First-principles data

According to DFT (r2SCAN), TaZrC2 (space group P4mm) has a density of 10.25 g/cm³, a mean distance to the nearest neighbour of 2.245 Å, a lattice constant a of 3.240 Å, a lattice constant c of 13.72 Å and a mean distance from the Zr site to its 6 nearest neighbours of 2.306 Å.

At the DD-r2SCANH level, Al2In2P3As (space group P-4m2) (+1.5% uniaxial strain along [110]) shows a calculated band gap of 2.1 eV.

According to MACE-MPA-0 (machine-learned potential), Ir2CaO6 (space group P-31m) (remark: without LO-TO splitting) has a highest zone-center phonon of 560 cm-1.

At the hybrid DFT (HSE06) level, BiCu4Pd (space group F-43m) shows a formation energy of -0.1 eV/atom.

At the WC level, Y3Ca (space group P-6m2) shows a density of states within about 0.2 eV of the Fermi level of 1.844 states/eV per atom and a mean Fermi velocity of 1.631 10⁵ m/s.

At the SOGGA level, VTe2 (space group P-6m2) (-1% biaxial strain in the (0001) plane) shows a largest spin moment on one atom of 0.901 μB.

According to r2SCAN+SOC, Al4V4NbTa3 (space group Pmm2) has a density of states within about 0.4 eV of the Fermi level of 0.774 states/eV per atom and an energy of mixing from TaVAl and NbVAl in the Imma structure of 1.225 meV/atom.

According to DFT (PBEsol), Mo2Si (space group P4/nmm) has a density of states within about 0.2 eV of the Fermi level of 0.749 states/eV per atom, a Drude plasma energy (mean over directions) of 3.976 eV, a Drude plasma energy (in the basal plane) of 4.560 eV, a Drude plasma energy (along c) of 2.415 eV, a resistivity times mean free path, ρλ (mean over directions) of 11.75 10⁻¹⁶ Ω m² and a resistivity times mean free path, ρλ (in the basal plane) of 9.413 10⁻¹⁶ Ω m².

According to WC, Pb3Si2C3 (space group Fmm2) (remark: doubtful: it includes the strain energy of another functional's geometry) has a formation energy of 0.8 eV/atom.

At the PBEsol+DMFT level, Al2Co (space group Fm-3m) shows a largest lasting moment of a d shell in the paramagnet of 0.117 μB, a largest instantaneous moment of a d shell of 1.305 μB and a mass enhancement of the quasiparticles of 1.256.

According to DFT-LDA, ordered Hg0.5Mg0.5S (space group P3m1) has an elastic constant C13 of 47.00 GPa, an elastic constant C33 of 94.66 GPa, an elastic constant C44 of 13.85 GPa, a Poisson's ratio (Hill average) of 0.381, a longitudinal speed of sound in a polycrystal of 4.063 km/s and a transverse speed of sound in a polycrystal of 1.779 km/s.

At the r2SCAN+D3(BJ) level, rock-salt MgSe (space group Fm-3m) shows a volume of 20 Å³/atom.

According to DFT-LDA, perovskite AlTi3C (+2.4% biaxial strain in the (001) plane) has a density of states within about 0.2 eV of the Fermi level of 0.639 states/eV per atom, an energy relative to the unstrained cell of 18.88 meV/atom and a mean in-plane stress, positive in tension of 8.687 GPa.

According to hybrid DFT (HSE06), GaIn3ScN5 (space group R3m) (-2.25% biaxial strain in the (0001) plane) has a calculated smallest direct gap of 1.486 eV, an energy relative to the unstrained cell of 14.54 meV/atom and a mean in-plane stress, positive in tension of -7.374 GPa.

According to DFT (PBEsol), Ga2InP3 (space group I-4m2) (-2.4% biaxial strain in the (001) plane) has a lowest optical phonon at the zone centre (negative if imaginary) of 68.00 cm⁻¹, a mean lattice thermal conductivity at 300 K of 44.35 W/(m K), a lattice thermal conductivity across the c axis at 300 K of 49.42 W/(m K) and a mean lattice thermal conductivity at 300 K with a single isotope of each element of 46.30 W/(m K).

At the hybrid DFT (HSE06) level, Zn3IrLa4 (space group P4/mmm) shows a density of states within about 0.2 eV of the Fermi level of 0.574 states/eV per atom, a shear modulus (Hill average) of 24.65 GPa, a Young's modulus (Hill average) of 64.88 GPa, an elastic constant C11 of 98.51 GPa, an elastic constant C12 of 40.24 GPa and an elastic constant C13 of 41.26 GPa.